| crystal | space group | method | colour CIELAB (L*) | colour CIELAB (a*) | colour CIELAB (b*) | colour CIELAB (C*) |
|---|---|---|---|---|---|---|
| trigonal HfZrSnC | P-3m1, #164 | r2SCAN | 74 | 1 | -2 | 2 |
| Ni12AlAs3 | P4/mmm | r2SCAN | 85 | -1 | 10 | 10 |
| monoclinic Sr2CaYS4 | P2/m, #10 | r2SCAN | 29 | -3 | -16 | 16 |
| hexagonal ScNi2Ge | P63/mmc, #194 | r2SCAN | 71 | 0.00 | 2 | 2 |
| monoclinic Ir2Al8Si | C2/m, #12 | r2SCAN | 78 | -1 | -3 | 3 |
| orthorhombic La2PtSn | Amm2, #38 | r2SCAN | 75 | 4 | 5 | 6 |
| tetragonal Ba2Ag3AuGa4 | P-4m2, #115 | r2SCAN | 85 | 1 | 5 | 5 |
| tetragonal Mg5Pt4Zn4 | I4/m, #87 | r2SCAN | 86 | 2 | 4 | 5 |
| Mg2NiZn | Imm2 | r2SCAN | 82 | -5 | -5 | 7 |
| tetragonal Y2TiIr4Ga3 | P-4m2, #115 | r2SCAN | 75 | 0.00 | -2 | 2 |
| SrGe2 | R-3m | r2SCAN | 74 | -1 | -5 | 5 |
| hexagonal Y2InC | P63/mmc, #194 | r2SCAN | 73 | 0.00 | 10 | 10 |
| Mg5Rh6Ga | Immm | r2SCAN | 77 | 3 | 2 | 4 |
| tetragonal Sr4Mg3 | I4/mmm, #139 | r2SCAN | 86 | -1 | 6 | 6 |
| Ba3Cu2Sn7 | Cmmm | r2SCAN | 81 | 0.00 | 6 | 6 |
| tetragonal SrCa2AuN | P4/mmm, #123 | r2SCAN | 47 | 12 | -19 | 23 |
| orthorhombic BaPt2Ge | Pnma, #62 | r2SCAN | 78 | 1 | 7 | 7 |
| tetragonal HfZrPd | P4/nmm, #129 | r2SCAN | 82 | 2 | 5 | 5 |
| orthorhombic La4GaCBi | Cmcm, #63 | r2SCAN | 72 | -1 | 3 | 3 |
| monoclinic La8Ga2Bi | C2/m, #12 | r2SCAN | 83 | -1 | 3 | 3 |
| cubic SrAu4Sn12 | Im-3, #204 | r2SCAN | 86 | 1 | 2 | 2 |
| rhombohedral La6NiRhIr2 | R3, #146 | r2SCAN | 74 | 0.00 | -1 | 1 |
| Ca3Mg2Al | Cmmm | r2SCAN | 81 | -1 | 1 | 2 |
| B2 FeCo | - | r2SCAN | 76 | 2 | 1 | 2 |
| orthorhombic TaRuP | Pnma, #62 | r2SCAN | 79 | 1 | 1 | 2 |
| tetragonal Pd5SnAs | P4/mmm, #123 | r2SCAN | 83 | -1 | 8 | 8 |
| cubic HoCu4In | F-43m, #216 | r2SCAN | 87 | 0.00 | 6 | 6 |
| YPtGeSi | Cmcm | r2SCAN | 75 | 0.00 | 2 | 2 |
| orthorhombic La2GaP | Cmcm, #63 | r2SCAN+rVV10 | 69 | -4 | 2 | 4 |
| rhombohedral SbAs3 | R3m, #160 | r2SCAN+rVV10 | 81 | 1 | -3 | 3 |
| monoclinic Ba2W2N5 | C2/m, #12 | r2SCAN | 58 | 2 | -1 | 3 |
| CaLa2Ir9 | R-3m | r2SCAN | 82 | 2 | 1 | 3 |